Calculated properties

[rVV10] tin(II) telluride (Cmcm, No. 63) (remark: doubtful: it relaxed to a cell whose proportions differ from the given one's by over 8%): density of electronic states g(E) within roughly 0.2 eV on either side of the Fermi level = 0.276 states/eV per atom, mean Fermi speed = 5.195 10⁵ m/s
[rev-vdW-DF2] PdV (Pmma, No. 51), +1.5% uniaxial strain parallel to [100]: density of electronic states g(E) within roughly 0.2 eV on either side of the Fermi level = 1.287 states/eV per atom, mean Fermi speed = 2.698 10⁵ m/s, E_strain = 2.936 meV/atom, axial stress under uniaxial loading (tensile positive) = 3.827 GPa
[MS2] RuB2 (Pmmn), +0.75% shear strain between [001] and [100]: density of electronic states g(E) within roughly 0.2 eV on either side of the Fermi level = 0.184 states/eV per atom
[rev-vdW-DF2] PdTiGe (P-62m, No. 189): density of electronic states g(E) within roughly 0.2 eV on either side of the Fermi level = 0.555 states/eV per atom
[r2SCAN] Ti3SeS (Cmcm, No. 63) (remark: doubtful): density of electronic states g(E) within roughly 0.2 eV on either side of the Fermi level = 0.435 states/eV per atom
[HSE06] HfZrCN (P-6m2): density of electronic states g(E) within roughly 0.2 eV on either side of the Fermi level = 0.208 states/eV per atom
[HSE06] Pt2YMgSi2 (P-3m1, No. 164): density of electronic states g(E) within roughly 0.2 eV on either side of the Fermi level = 0.306 states/eV per atom
[PBEsol] VPb2O4 (I4/mmm, No. 139), at the lattice parameters of Ba2VO4: density of electronic states g(E) within roughly 0.2 eV on either side of the Fermi level = 0.443 states/eV per atom, spin polarization near E_F = 86.86 %, maximum site-projected spin moment = 0.739 Bohr magnetons
[SCAN+rVV10] Sr2PtCu (R3m), on the lattice of Sr2NiCu: density of electronic states g(E) within roughly 0.2 eV on either side of the Fermi level = 0.719 states/eV per atom, mean Fermi speed = 4.260 10⁵ m/s
[r²SCAN+D4] SrCdZn (P4/nmm): density of electronic states g(E) within roughly 0.2 eV on either side of the Fermi level = 0.636 states/eV per atom
[r²SCAN+SOC] B19 PdTi (Pmma, No. 51), applied [001]–[100] shear of +1.12%: density of electronic states g(E) within roughly 0.2 eV on either side of the Fermi level = 1.044 states/eV per atom, mean Fermi speed = 3.216 10⁵ m/s, E_strain = 0.193 meV/atom, shear stress σ_s = 0.391 GPa
[r2SCAN] AlNi2Sc (P4/mmm, No. 123): density of electronic states g(E) within roughly 0.2 eV on either side of the Fermi level = 0.610 states/eV per atom, mean Fermi speed = 4.680 10⁵ m/s, orientationally averaged unscreened plasma frequency = 5.757 eV, ab-plane unscreened plasma frequency = 5.516 eV, ω_p ∥ c = 6.212 eV, product of resistivity and electron mean free path, averaged over directions = 8.316 10⁻¹⁶ Ω m²